- SnSi2 [Cm], Ga substituting for Sn (site 3 of 4), 1 in 12: PBE (remark: doubtful: it includes the strain energy of another functional's geometry) substitution energy E_sub -0.2 eV
- rock-salt tin monoselenide [Fm-3m, no. 225], Sb incorporated on the Sn sublattice, 1 out of 16: PBE (remark: doubtful: it includes the strain energy of another functional's geometry) substitution energy E_sub 0.8 eV
- hcp cadmium, Mg substitutional, 1-in-36 doping, with +2% equibiaxial strain parallel to (0001): r2SCAN+rVV10 (remark: doubtful: it includes the strain energy of another functional's geometry) substitution energy E_sub -0.3 eV
- Si5C3Ge2 [Cm, no. 8], Bi incorporated on the Si sublattice (site 5 of 5), 1 out of 15: rev-vdW-DF2 (remark: doubtful: it includes the strain energy of another functional's geometry) substitution energy E_sub 1.6 eV